V2WMoS8 (space group Pmm2), -0.75% biaxial strain in the (010) plane | DFT (LDA) | strain energy Es: 1.584 meV atom⁻¹ | direction-averaged in-plane stress σip (positive for tension): -2.061 GPa